Simulation summary

At the HSE06 on r2SCAN geometries level, 4H-SiC (space group P6₃mc) in which Al replaces 6.25% of the C atoms (3.0×10²¹ cm⁻³) (periodic array of neutral dopants, site beside 4 Si (hexagonal), at the undoped r2SCAN lattice, site symmetry 3m, no spin-orbit coupling) (remark: not checked against measurements; another form is close in energy, and other methods may prefer it) shows a calculated mean energy of the second-lowest minority-spin impurity band in the gap (above the valence band edge) of 1.68 eV, a calculated bottom of the second-lowest minority-spin impurity band in the gap (above the valence band edge) of 1.11 eV, a calculated top of the second-lowest minority-spin impurity band in the gap (above the valence band edge) of 3.18 eV, a filling of the second-lowest minority-spin impurity band in the gap of 89 %, a share on Al of the second-lowest minority-spin impurity band in the gap of 22 % and a share on Al's neighbors of the second-lowest minority-spin impurity band in the gap of 33 %.
At the r2SCAN meta-GGA level, 3C-SiC:Ga (F-43m, [Ga] = 1.8×10²¹ cm⁻³, 3.7% of C sites) (periodic array of neutral dopants, at the undoped r2SCAN lattice, no spin-orbit coupling) (remark: not checked against measurements; the valence band edge is ill-defined) shows a calculated mean energy of the second-lowest minority-spin impurity band in the gap (above the valence band edge) of 1.29 eV, a calculated bottom of the second-lowest minority-spin impurity band in the gap (above the valence band edge) of 0.92 eV, a calculated top of the second-lowest minority-spin impurity band in the gap (above the valence band edge) of 1.68 eV, a filling of the second-lowest minority-spin impurity band in the gap of 58 %, a share on Ga of the second-lowest minority-spin impurity band in the gap of 31 % and a share on Ga's neighbors of the second-lowest minority-spin impurity band in the gap of 25 %.
At the TASK on r2SCAN geometries level, 4H-SiC (space group P6₃mc) in which N replaces 6.25% of the Si atoms (3.0×10²¹ cm⁻³) (periodic array of neutral dopants, site beside 4 C (quasi-cubic), at the undoped r2SCAN lattice, site symmetry m, no spin-orbit coupling) (remark: not checked against measurements; another form is close in energy, and other methods may prefer it; the valence band edge is ill-defined) shows a calculated mean energy of the second-lowest minority-spin impurity band in the gap (above the valence band edge) of 1.85 eV, a calculated bottom of the second-lowest minority-spin impurity band in the gap (above the valence band edge) of 1.46 eV, a calculated top of the second-lowest minority-spin impurity band in the gap (above the valence band edge) of 2.26 eV, a filling of the second-lowest minority-spin impurity band in the gap of 0.0 %, a share on N of the second-lowest minority-spin impurity band in the gap of 41 % and a share on N's neighbors of the second-lowest minority-spin impurity band in the gap of 29 %.